{"compound": "BaLa2O4", "space_group": "Cc", "method": "an estimate of Eu²⁺'s light (r2SCAN+U ΔSCF and a learned potential's force constants, scaled to measurement)", "estimated photon energy of the 5d–4f luminescence of divalent europium [eV]": 1.55}
{"compound": "trigonal CaLu₂O₂F₄", "space_group": "P3̄m1", "method": "an estimate of Eu²⁺'s light (r2SCAN+U ΔSCF and a learned potential's force constants, scaled to measurement)", "estimated photon energy of the 5d–4f luminescence of divalent europium [eV]": 2.80}